First-principles data

* isolated Co adatom on 2 ML of pseudomorphic Ag on Mo(110): r²SCAN+rVV10 (remark: not checked against measurements; a lower site may have been missed; a lower route may have been missed; probably depends on the cell's size; the added element's arrangement is assumed) activation energy for adatom hopping along the easiest direction 0.331 eV
* a single Co adatom on two layers of pseudomorphic Ni on Ru(0001): r²SCAN+rVV10 (remark: not checked against measurements; the search for paths was incomplete; a lower route may have been missed; a lower site may have been missed; it may sink or react before it hops; it's partly embedded in the top layer; the added element's arrangement is assumed) activation energy for adatom hopping along the easiest direction 0.289 eV, exchange diffusion barrier with a surface atom 0.231 eV
* Mg_1 on clean NiAl(110): rev-vdW-DF2 (remark: the same calculation in r2SCAN+rVV10 missed its lab check on barriers) activation energy for adatom hopping along the easiest direction 0.250 eV, activation energy for surface diffusion by hopping, second-lowest-barrier direction 0.506 eV
* lone Cl ad-atom on Al(110): r²SCAN+rVV10 (remark: this method missed its lab check on barriers) activation energy for adatom hopping along the easiest direction 0.140 eV, activation energy for surface diffusion by hopping, second-lowest-barrier direction 0.413 eV
* a single Fe adatom on Hf(0001): DFT (PBEsol) (remark: the same calculation in r2SCAN+rVV10 missed its lab check on barriers; the adatom is metastable, as it's lower once it enters or rearranges the surface; a lower route may have been missed; functionals disagree on its spin) activation energy for adatom hopping along the easiest direction 0.348 eV
* lone Si ad-atom on Rh(100): r²SCAN+rVV10 (remark: this method missed its lab check on barriers; the program warned about an electronic state) activation energy for adatom hopping along the easiest direction 1.363 eV, exchange diffusion barrier with a surface atom 0.984 eV
* Sb/β-Si3N4(0001) (single adatom, clean surface): rev-vdW-DF2 (remark: the same calculation in r2SCAN+rVV10 missed its lab check on barriers; the surface is metastable, as it has a lower form) activation energy for adatom hopping along the easiest direction 1.402 eV
* isolated Ta atom adsorbed on 1L-WSe2 at +1.5% biaxial strain: r²SCAN+rVV10 (remark: this method missed its lab check on barriers; the adatom is metastable, as it's lower once it enters or rearranges the surface; it may sink or react before it hops) activation energy for adatom hopping along the easiest direction 0.660 eV
* single Cr adatom on Cl-terminated Si(111) (one Cl per surface Si atom): r²SCAN+rVV10 (remark: this method missed its lab check on barriers; the adatom is metastable, as it's lower once it enters or rearranges the surface) activation energy for adatom hopping along the easiest direction 0.108 eV
* one adsorbed Ta atom on a (111)-oriented Cu substrate compressed by 3% along both in-plane directions: RPBE (remark: not checked against measurements) activation energy for adatom hopping along the easiest direction 0.038 eV
* a single Co adatom on Ta(110) with Si in a quarter of its top layer: RPBE (remark: not checked against measurements; the adatom is metastable, as it's lower once it enters or rearranges the surface; probably depends on the cell's size; the added element's arrangement is assumed) activation energy for adatom hopping along the easiest direction 1.115 eV, exchange diffusion barrier with a surface atom 0.503 eV
* Al_1 on clean TiC(100): RPBE (remark: the same calculation in r2SCAN+rVV10 missed its lab check on barriers) activation energy for adatom hopping along the easiest direction 0.414 eV